Computed values

We ran r2SCAN+rVV10//rev-vdW-DF2 on the reaction CH3CH2I* → C2H5* + I* on Mo(110) (remark: not checked against measurements) and found that its reaction energy at infinite separation of the adsorbed species is -2.31 eV. When the reaction GeH4 → GeH3* + H* (dissociative adsorption) on uncovered Ru(0001) surface (slab model with a 1.01 nm² lateral cell) is calculated with RPBE//r2SCAN+rVV10 (remark: not checked against measurements; other bonds change too), the reaction energy ΔE, separated reactants → product is -2.79 eV.